{"compound": "[Cd(C3H4N2)(H2O)5]²⁺ dissolved in water", "system": "octahedral, singlet, ligand bound by 1 ring N, protonated at ring N; ligand, in any protonation state: pyrazole", "method": "B3LYP-D4/C-PCM with no outer waters", "highest harmonic wavenumber [cm-1]": 3830}